Computed values

Task: estimate the PET-OMat-S (machine-learned potential) result for Sc<sub>4</sub>GaB<sub>2</sub>N<sub>7</sub> in No. 8.
Answer: volume per atom 11.7 Å³/atom

Q: What does PW91+SOC give for α-Zr ((10-10) biaxial strain, ε<sub>∥</sub> = +3%, ε<sub>⊥</sub> = 0)?
A: The N(E) within ~0.2 eV of E<sub>F</sub> is 1.106 states/eV per atom.

Task: estimate the revPBE+D3 result for chalcopyrite MgSiAs<sub>2</sub>.
Answer: isotropic shear modulus μ (Hill approximation) 25.67 GPa, polycrystalline Young's modulus (Hill) 67.81 GPa, C11 99.37 GPa, C12 40.76 GPa and C13 56.32 GPa

Q: What does DFT-r2SCAN give for CaGa<sub>2</sub>H<sub>2</sub> in No. 164 (remark: doubtful)?
A: The mean NN distance is 1.837 Å.

Task: estimate the DFT-PBE result for In<sub>2</sub>AlGaO<sub>6</sub> in No. 146 (-2% biaxial strain parallel to (0001)).
Answer: lattice constant a 5.160 Å, lattice parameter c 14.01 Å, crystal density 6.514 g/cm^3, mean NN distance 1.957 Å, shortest center-to-vertex distance in the Ga coordination polyhedron 1.949 Å and maximum distance from Ga to its first-shell neighbors 2.114 Å

Task: estimate the DFT-PBEsol result for GaSc<sub>2</sub>BN<sub>4</sub> in No. 6.
Answer: hole conductivity effective mass (directional harmonic mean) 1.135 m_e

Q: What does Stillinger-Weber (force field) give for ordered ZnS<sub>0.6</sub>Se<sub>0.4</sub> in No. 8 (ε = +3% along [001], all other strain components zero)?
A: The total energy per atom referenced to zero strain is 7.815 meV per atom and the uniaxial stress (+ tensile, − compressive) is 3.890 GPa.

Task: estimate the DFT-PBEsol result for CaSnS<sub>3</sub> in No. 99.
Answer: N(E) within ~0.2 eV of E<sub>F</sub> 0.164 states/eV per atom

Q: What does DFT-PBEsol give for PbCd<sub>2</sub>S<sub>3</sub> in No. 1 (remark: doubtful: the cells may differ in a second way, such as a distortion that only some of them made, so their differences needn't come from the stated change)?
A: The crystal density is 5.988 g/cm^3 and the mean NN distance is 2.535 Å.

Q: What does DFT-PBEsol give for InBN<sub>2</sub> in No. 156?
A: The volume per atom is 10.4 Å³/atom.

Task: estimate the PBE+D4 result for Ga₄InAlP₄As₂ in Cm, no. 8 (+2% biaxial strain in the (100) plane).
Answer: hole conductivity effective mass (directional harmonic mean) 0.176 m_e

Task: estimate the DFT-PBE result for Mn<sub>2</sub>FeGe in No. 40.
Answer: lattice constant a 4.163 Å, lattice parameter b 8.935 Å, lattice parameter c 5.133 Å, crystal density 8.292 g/cm^3, mean NN distance 2.494 Å and shortest center-to-vertex distance in the Mn coordination polyhedron 2.469 Å